{"formula": "orthorhombic CsNa2H2F", "sg": "Immm, No. 71", "xc": "HSE", "unit-cell parameter a [Å]": 4.125, "length of lattice vector b [Å]": 4.637, "c-axis lattice parameter [Å]": 11.87, "calculated density [g/cm^3]": 2.923, "average nearest-neighbor distance ⟨d_NN⟩ [Å]": 2.408, "separation of the closest pair of atoms [Å]": 2.233}
{"formula": "CsCl-type nickel monoaluminide", "xc": "r²SCAN", "unit-cell parameter a [Å]": 2.863, "experimental value": "a = 2.887 Å (298 K)"}
{"formula": "CaSn2Te3", "case": "(001)-oriented film, approximately 13 Å thick, {110} in cubic notation", "xc": "GGA-PBEsol", "unit-cell parameter a [Å]": 4.467, "length of lattice vector b [Å]": 6.285, "average nearest-neighbor distance ⟨d_NN⟩ [Å]": 3.026, "thickness t measured between outermost atomic centres [Å]": 11.39}
{"formula": "cubic RuRhAl2", "sg": "Fm-3m, No. 225", "case": "Ni(Rh), 1/8 substitution", "xc": "r²SCAN", "unit-cell parameter a [Å]": 5.939, "avg. dopant–NN distance (8 neighbors) [Å]": 2.573, "relative variation of the volume per atom [%]": -0.643}
{"formula": "tetragonal ZrInTe", "sg": "P4/nmm, No. 129", "case": "P(Te), 1/8 substitution", "xc": "r²SCAN", "unit-cell parameter a [Å]": 4.003, "c-axis lattice parameter [Å]": 9.008, "relative variation of the volume per atom [%]": -1.131}
{"formula": "monoclinic In2Sn3S7", "sg": "P21/m, No. 11", "xc": "r²SCAN", "unit-cell parameter a [Å]": 11.53, "length of lattice vector b [Å]": 3.793, "c-axis lattice parameter [Å]": 13.23}
{"formula": "monoclinic Mg2Sc2MnS6", "sg": "C2/m, No. 12", "xc": "HSE", "unit-cell parameter a [Å]": 6.341, "length of lattice vector b [Å]": 11.19, "c-axis lattice parameter [Å]": 6.369, "calculated density [g/cm^3]": 2.999, "average nearest-neighbor distance ⟨d_NN⟩ [Å]": 2.546, "angle between the a and c axes of the conventional cell [°]": 109.0}
{"formula": "W", "sg": "Pm-3n", "case": "Zr substituting for W (12-fold site), 1 in 32", "xc": "r²SCAN", "unit-cell parameter a [Å]": 5.070, "avg. dopant–NN distance (12 neighbors) [Å]": 2.882, "relative variation of the volume per atom [%]": 0.949}
{"formula": "tetragonal La3CoBi", "sg": "I4/mcm, No. 140", "case": "Sn(Bi), 1/6 substitution", "xc": "r²SCAN", "unit-cell parameter a [Å]": 7.579, "c-axis lattice parameter [Å]": 10.52, "avg. dopant–NN distance (12 neighbors) [Å]": 3.741, "relative variation of the volume per atom [%]": -0.258}
{"formula": "Cs2Zn2STe2", "sg": "C2/m", "xc": "HSE", "unit-cell parameter a [Å]": 14.12, "length of lattice vector b [Å]": 4.470, "c-axis lattice parameter [Å]": 9.009, "calculated density [g/cm^3]": 4.672, "average nearest-neighbor distance ⟨d_NN⟩ [Å]": 2.739, "angle between the a and c axes of the conventional cell [°]": 121.3}
{"formula": "GeSi7", "sg": "Pmma", "xc": "r²SCAN", "unit-cell parameter a [Å]": 3.867, "length of lattice vector b [Å]": 7.737, "c-axis lattice parameter [Å]": 10.91}
{"formula": "ZrSnS4", "case": "Ga(Sn) in a sheet, 1/6 substitution", "xc": "r²SCAN", "unit-cell parameter a [Å]": 3.629, "length of lattice vector b [Å]": 6.454, "thickness t measured between outermost atomic centres [Å]": 3.265, "avg. dopant–NN distance (6 neighbors) [Å]": 2.585, "relative change in area per atom [%]": -1.000}
{"formula": "antifluorite magnesium germanide", "sg": "Fm-3m, No. 225", "case": "Ta(Mg), 1/32 substitution", "xc": "r²SCAN", "unit-cell parameter a [Å]": 6.357, "avg. dopant–NN distance (4 neighbors) [Å]": 2.672, "relative variation of the volume per atom [%]": -0.462}
{"formula": "hexagonal Hf2Zr2Al3", "sg": "P6/mmm, No. 191", "xc": "r²SCAN", "unit-cell parameter a [Å]": 5.377, "c-axis lattice parameter [Å]": 5.423}
{"formula": "tetragonal ScZrRuGa", "sg": "P4mm, No. 99", "case": "Ti(Sc), 1/8 substitution", "xc": "r²SCAN", "unit-cell parameter a [Å]": 3.252, "c-axis lattice parameter [Å]": 6.664, "avg. dopant–NN distance (14 neighbors) [Å]": 2.980, "relative variation of the volume per atom [%]": -0.934}
{"formula": "orthorhombic LaPdAgAl2", "sg": "Cmm2, No. 35", "xc": "r²SCAN", "unit-cell parameter a [Å]": 6.182, "length of lattice vector b [Å]": 18.74, "c-axis lattice parameter [Å]": 10.66}
{"formula": "monoclinic KCdFCl2", "sg": "P21/m, No. 11", "xc": "HSE", "unit-cell parameter a [Å]": 7.382, "length of lattice vector b [Å]": 3.996, "c-axis lattice parameter [Å]": 9.747, "calculated density [g/cm^3]": 3.004, "average nearest-neighbor distance ⟨d_NN⟩ [Å]": 2.434, "angle between the a and c axes of the conventional cell [°]": 111.8}
{"formula": "trigonal Ti2Co2NiSi4", "sg": "P-3m1, No. 164", "case": "Cu(Co), dopant: Cu, 12.5%", "xc": "r²SCAN", "unit-cell parameter a [Å]": 3.826, "c-axis lattice parameter [Å]": 9.805, "avg. dopant–NN distance (8 neighbors) [Å]": 2.436, "relative variation of the volume per atom [%]": 0.807}
{"formula": "Sr4FePtO8", "sg": "Cmmm", "xc": "r²SCAN", "unit-cell parameter a [Å]": 5.536, "length of lattice vector b [Å]": 12.46, "c-axis lattice parameter [Å]": 5.542, "calculated density [g/cm^3]": 6.337, "average nearest-neighbor distance ⟨d_NN⟩ [Å]": 2.101, "average bond length from Sr to its 9 closest atoms [Å]": 2.685}
{"formula": "triclinic Ag3Al5", "sg": "P1, No. 1", "xc": "r²SCAN", "unit-cell parameter a [Å]": 2.923, "length of lattice vector b [Å]": 5.017, "c-axis lattice parameter [Å]": 9.071}
{"formula": "Y8GeAs3Te4", "sg": "R-3m", "case": "P substituting for Te (site 1 of 2), 1 in 8", "xc": "r²SCAN", "unit-cell parameter a [Å]": 8.412, "c-axis lattice parameter [Å]": 20.92, "avg. dopant–NN distance (6 neighbors) [Å]": 2.926, "relative variation of the volume per atom [%]": -1.621}
{"formula": "CuBiO2", "sg": "P-1", "case": "Zn substituting for Cu (site 2 of 2), 1 in 6", "xc": "r²SCAN", "unit-cell parameter a [Å]": 3.620, "length of lattice vector b [Å]": 5.998, "c-axis lattice parameter [Å]": 6.764, "avg. dopant–NN distance (2 neighbors) [Å]": 1.773, "relative variation of the volume per atom [%]": 0.511}
{"formula": "triclinic K2GeSe3", "sg": "P-1, No. 2", "case": "Sr(K) (site 1 of 2), 1/12 substitution", "xc": "r²SCAN", "unit-cell parameter a [Å]": 6.921, "length of lattice vector b [Å]": 7.526, "c-axis lattice parameter [Å]": 8.555, "avg. dopant–NN distance (6 neighbors) [Å]": 3.192, "relative variation of the volume per atom [%]": -1.036}
{"formula": "tetragonal ordered GaP0.2Sb0.8", "sg": "I-4, No. 82", "xc": "r²SCAN", "unit-cell parameter a [Å]": 9.461, "c-axis lattice parameter [Å]": 5.992}